Simulation summary

HSE06 with spin–orbit coupling gives electrons in the conduction band of F2La2O7Ta2 (space group C2/m, No. 12) a Seebeck coefficient S at T = 600 K and doping concentration 1e+18 cm⁻³ of -739 μV K⁻¹, a Seebeck coefficient S at T = 600 K and doping concentration 1e+19 cm⁻³ of -540 μV K⁻¹, a Seebeck coefficient S at T = 600 K and doping concentration 1e+20 cm⁻³ of -343 μV K⁻¹ and a Seebeck coefficient S at T = 600 K and doping concentration 1e+21 cm⁻³ of -143 μV K⁻¹.